| Compound | Symmetry | Case | Method | Remark | Result |
|---|---|---|---|---|---|
| ScNbCS | R3m | -2.4% uniaxial deformation along [0001] | GGA-PBE | - | mean density of states in a window of roughly ±0.2 eV centred on E_F 0.300 states/eV per atom; average v_F 3.341 10⁵ m/s |
| cubic niobium(IV) carbide | - | - | GGA-PBEsol | - | mean density of states in a window of roughly ±0.2 eV centred on E_F 0.360 states/eV per atom; average v_F 8.202 10⁵ m/s |
| ZrTaCN | R3m | - | GGA-PBE | - | mean density of states in a window of roughly ±0.2 eV centred on E_F 0.306 states/eV per atom; average v_F 7.377 10⁵ m/s |
| SbVS4 | P3m1 | - | vdW-DF-cx | - | mean density of states in a window of roughly ±0.2 eV centred on E_F 0.507 states/eV per atom; spin polarization near the Fermi level 43.75 %; maximum spin magnetic moment on a single atom 1.225 μ_B |
| Ga4S3Se3 | P2/m | - | LDA | doubtful | mean density of states in a window of roughly ±0.2 eV centred on E_F 0.224 states/eV per atom |
| LiScFe2O4 | P4/mmm | - | WC | - | mean density of states in a window of roughly ±0.2 eV centred on E_F 0.457 states/eV per atom; spin polarization near the Fermi level -58.78 %; maximum spin magnetic moment on a single atom 2.490 μ_B |
| SrCu2O3 | Cmmm | - | GGA-PBEsol | - | mean density of states in a window of roughly ±0.2 eV centred on E_F 0.307 states/eV per atom |
| CuS (cupric sulfide) | P4_2/mmc | 10 GPa | r²SCAN | - | mean density of states in a window of roughly ±0.2 eV centred on E_F 0.361 states/eV per atom; average v_F 6.634 10⁵ m/s |
| ReMoO6 | P4/mmm | -2% biaxial strain in the (001) plane | r²SCAN | - | mean density of states in a window of roughly ±0.2 eV centred on E_F 0.149 states/eV per atom; E_strain 23.40 meV atom⁻¹; mean biaxial stress (tension positive) -15.01 GPa |
| PtAg3 | Pm-3m | biaxial ε_∥ = +0.75%, (001) plane | GGA-PBEsol | - | mean density of states in a window of roughly ±0.2 eV centred on E_F 0.335 states/eV per atom; average v_F 8.462 10⁵ m/s; E_strain 0.668 meV atom⁻¹; mean biaxial stress (tension positive) 0.885 GPa |
| Cs2Cu2Cl3I3 | Cm | - | LAK | - | mean density of states in a window of roughly ±0.2 eV centred on E_F 0.273 states/eV per atom; spin polarization near the Fermi level -35.56 %; maximum spin magnetic moment on a single atom 0.475 μ_B |
| CuSbSe2 (copper antimony diselenide) | R3m | 0.5 GPa | GGA-PBE | - | mean density of states in a window of roughly ±0.2 eV centred on E_F 0.428 states/eV per atom; average v_F 3.539 10⁵ m/s |